DFT results

CoSnTi (space group Pnma), lead dopant on a tin site, on 1 of 8 sublattice sites
functional: HSE06
remark: doubtful: it includes the strain energy of another functional's geometry
energy of substitution: 0.85 eV

Ca6MoWO12 (space group R-3)
functional: r2SCAN
remark: doubtful
CBM effective mass: 4.35 m0

(010) Sn2SrZn surface (space group P21/m), film 13.5 angstroms in thickness
functional: r2SCAN
E_surf: 0.59 J/m²

Ca2IrNb4Pt3 (space group Amm2)
functional: HSE06
remark: doubtful: it relaxed to a cell whose proportions differ from the given one's by over 8%
cell volume per atom: 21.0 Å³/atom

RhPt3 (space group P4/mmm)
functional: PBEsol
average DOS within approximately ±0.2 eV of the Fermi level: 1.817 states/eV per atom
avg. Fermi velocity vF: 3.355 10⁵ m/s

C2Sn2Ta3Ti (space group P3m1), neutral interstitial tantalum, 32-atom simulation cell
functional: PBEsol
average DOS within approximately ±0.4 eV of the Fermi level: 0.528 states/eV per atom

Ba3Ge2Zn4 (space group C2/m)
functional: HSE06
calculated energy gap: 0.00 eV

SiTe (space group R-3m), sheet, 3 layers
functional: r2SCAN-L
remark: doubtful
WF: 3.84 eV

Ga2HgSe3Te (space group P1)
functional: HSE06
calculated maximum gap around the Fermi energy: 1.631 eV
calculated highest occupied to lowest unoccupied eigenvalue gap: 1.631 eV

FeCo2Ga (space group Fm-3m), Sn substituting for Fe, 1 in 8
functional: r2SCAN
a: 5.713 Å
average nearest-neighbor distance at the 8-coordinate dopant site: 2.535 Å
volumetric strain based on volume per atom: 2.222 %

HfSe8TaZr2 (space group P2/m)
functional: HSE06
average DOS within approximately ±0.4 eV of the Fermi level: 0.237 states/eV per atom

Hf2TiSnS8 (space group P3m1)
functional: HISS
calculated maximum gap around the Fermi energy: 1.663 eV
calculated highest occupied to lowest unoccupied eigenvalue gap: 1.663 eV